Simulation summary

Crystal  Symmetry  Case  Functional  Remark  Result
ilmenite sodium metaantimonate  -  neutral antimony vacancy defect (Vac_{Sb}), 40-atom simulation cell  DFT (PBEsol)  -  net spin moment of the cell 5.001 μB; largest spin moment on one atom 0.579 μB
tetragonal SrCaTi2O6  I-42m  lanthanum-for-calcium substitution (La_{Ca}), substituted fraction x = 1/4  r²SCAN+D3(BJ)  doubtful  net spin moment of the cell 0.349 μB; largest spin moment on one atom 0.033 μB
trigonal InGaP2  P3m1  zinc-for-gallium substitution (Zn_{Ga}) (site 1 of 3), substituted fraction x = 1/9  DFT (PBEsol)  doubtful  net spin moment of the cell 0.001 μB; largest spin moment on one atom 0.000 μB
hexagonal NaLiO  P63/mmc  neutral lithium vacancy defect (Vac_{Li}), 24-atom simulation cell  rSCAN  doubtful: the moment doesn't fit the electron count, so bands are partly filled on this k-mesh  net spin moment of the cell 0.895 μB; largest spin moment on one atom 0.260 μB
cubic AlIn3As4  P-43m  titanium-for-indium substitution (Ti_{In}), substituted fraction x = 1/12  DFT (PBEsol)  -  net spin moment of the cell 0.926 μB; largest spin moment on one atom 0.728 μB
trigonal W4SSe7  P3m1  bismuth-for-selenium substitution (Bi_{Se}) (site 2 of 7), substituted fraction x = 1/21  RPBE  doubtful: the moment doesn't fit the electron count, so bands are partly filled on this k-mesh  net spin moment of the cell 0.625 μB; largest spin moment on one atom 0.078 μB
monoclinic ScGaAl2N4  Pm  neutral nitrogen vacancy defect (Vac_{N}) (next to 1 Al, 1 Ga and 2 Sc), 32-atom simulation cell  DFT (PBEsol)  -  net spin moment of the cell 0.999 μB; largest spin moment on one atom 0.156 μB
rhombohedral Li2MgMn3O8  R-3m  neutral antisite manganese on the lithium sublattice (Mn_{Li}), 28-atom simulation cell  DFT (PBE)  -  net spin moment of the cell 22 μB
Hf2GeSiO8  C2  La substituting for Hf (site 2 of 2), 1 in 4  r2SCAN meta-GGA  -  net spin moment of the cell 1 μB; largest spin moment on one atom 0.298 μB
rhombohedral NiFeSb  R3m  neutral antimony vacancy defect (Vac_{Sb}), 24-atom simulation cell  DFT (PBEsol)  doubtful: the moment doesn't fit the electron count, so bands are partly filled on this k-mesh  net spin moment of the cell 0.553 μB; largest spin moment on one atom 2.991 μB
MgZn3Te4  P-43m  Ga substituting for Zn, 8.33% Ga  DFT (PBE)  doubtful  net spin moment of the cell 0.498 μB; largest spin moment on one atom 0.114 μB
orthorhombic Ba3HfTi2O9  Cmm2  neutral oxygen vacancy defect (Vac_{O}) (next to 1 Hf and 1 Ti), 30-atom simulation cell  optB88-vdW  doubtful: the moment doesn't fit the electron count, so bands are partly filled on this k-mesh  net spin moment of the cell 1.047 μB; largest spin moment on one atom 0.303 μB
GaAlN2  R3m  Pb substituting for Al, 1 in 7  DFT (PBEsol)  -  net spin moment of the cell 0.926 μB; largest spin moment on one atom 0.137 μB
thortveitite-type indium pyrosilicate  -  neutral silicon vacancy defect (Vac_{Si}), 33-atom simulation cell  r²SCAN+rVV10  -  net spin moment of the cell 4 μB; largest spin moment on one atom 0.880 μB
trigonal ScAl3N4  P3m1  lead-for-aluminum substitution (Pb_{Al}) (site 1 of 3), substituted fraction x = 1/12  DFT-LDA  doubtful  net spin moment of the cell 0.125 μB; largest spin moment on one atom 0.046 μB
cubic trigermanium tetranitride (Ge3N4)  I-43d  carbon-for-nitrogen substitution (C_{N}), substituted fraction x = 1/16  PBE+D3(BJ)  -  net spin moment of the cell 1 μB; largest spin moment on one atom 0.366 μB
rock-salt magnesium monosulfide  Fm-3m  arsenic-for-sulfur substitution (As_{S}), 12.5% As doping  r²SCAN+D4  -  net spin moment of the cell 0.908 μB; largest spin moment on one atom 0.325 μB
calcite-type aluminium orthoborate  R-3c  silicon-for-boron substitution (Si_{B}), substituted fraction x = 1/8  mBJ  -  net spin moment of the cell 1 μB; largest spin moment on one atom 0.370 μB
monoclinic Cd3Ga2SnO8  Cm  nitrogen-for-oxygen substitution (N_{O}) (site 4 of 8), 6.25% N doping  LAK  doubtful: the cell isn't fully relaxed  net spin moment of the cell 1 μB; largest spin moment on one atom 0.545 μB
vacancy-ordered double perovskite rubidium hexachlorostannate(IV)  -  neutral antisite chlorine on the tin sublattice (Cl_{Sn}), 36-atom simulation cell  DFT (PBEsol)  -  net spin moment of the cell 0.998 μB; largest spin moment on one atom 0.291 μB
Sr3VRuO7  I4mm  neutral H interstitial, 24-atom cell  HSEsol  -  net spin moment of the cell 5.001 μB; largest spin moment on one atom 1.118 μB
willemite-II trisilicon tetranitride  -  neutral lithium interstitial (Li_{i}), 28-atom simulation cell  DFT (PBE)  doubtful  net spin moment of the cell 0.035 μB; largest spin moment on one atom 0.002 μB
3C-SiC  F-43m  P substituting for C, 1 in 16  PW91  doubtful  net spin moment of the cell 0.337 μB; largest spin moment on one atom 0.005 μB
rhombohedral Al2PAs  R3m  neutral phosphorus vacancy defect (Vac_{P}), biaxial ε∥ = -1% in (0001) ({111} in cubic indices), 28 atoms/cell  DFT (PBEsol)  -  net spin moment of the cell 0.997 μB; largest spin moment on one atom 0.047 μB
orthorhombic potassium iodide (KI)  Immm  tellurium-for-iodine substitution (Te_{I}), 12.5% Te doping, -2.25% biaxial strain in the (110) plane  RPBE+D3  -  net spin moment of the cell 1 μB; largest spin moment on one atom 0.342 μB
trigonal SnGe7Si4  P3m1  neutral germanium vacancy defect (Vac_{Ge}) (site 2 of 7), 36-atom simulation cell  DFT (PBEsol)  doubtful  net spin moment of the cell 0.292 μB; largest spin moment on one atom 0.020 μB
trigonal NbFeB  P31m  neutral boron vacancy defect (Vac_{B}) (6-fold site), 27-atom simulation cell  DFT (PBEsol)  doubtful  net spin moment of the cell 1.931 μB
trigonal WMoSTe3  P3m1  tantalum-for-molybdenum substitution (Ta_{Mo}), substituted fraction x = 1/4  rev-vdW-DF2  doubtful: the moment doesn't fit the electron count, so bands are partly filled on this k-mesh  net spin moment of the cell 0.585 μB; largest spin moment on one atom 0.090 μB
hexagonal Mg2ZnO3  P-6m2  copper-for-magnesium substitution (Cu_{Mg}) (site 3 of 3), substituted fraction x = 1/16  r2SCAN meta-GGA  -  net spin moment of the cell 1 μB; largest spin moment on one atom 0.675 μB
hexagonal BaGaBO3H2  P63/m  germanium-for-boron substitution (Ge_{B}), 16.7% Ge doping  DFT (PBEsol)  -  net spin moment of the cell 1 μB; largest spin moment on one atom 0.192 μB
orthorhombic magnesium diselenite (MgSe2O5)  Pbcn  indium-for-selenium substitution (In_{Se}), substituted fraction x = 1/8  DFT (PBE)  -  net spin moment of the cell 1 μB; largest spin moment on one atom 0.167 μB
orthorhombic CsKBrI  Pmm2  neutral potassium vacancy defect (Vac_{K}), biaxially strained by +1% in the (100) plane (ordered-cell indices), supercell of 32 atoms  HSE06 hybrid DFT  doubtful  net spin moment of the cell 1 μB